Calculated properties

r2SCAN+rVV10 predicts that a surface Si atom (bonded to 3 Si, and to W of the adsorbate; 0.2 Å below the adsorbate-free surface's top heavy atom; one of 2 alike) beside reacted WCl5 (split into Cl3W (on Si) and 2 × Cl (on Si)) on bare Si(100) in the p(2×2) buckled-dimer reconstruction (0.85 nm⁻² coverage) (remark: other products may be lower) has a min. Si-Si bond distance of 2.35 Å, a maximum Si–Si bond length of 2.45 Å and a length of the Si-W bond to the adsorbed species of 2.57 Å.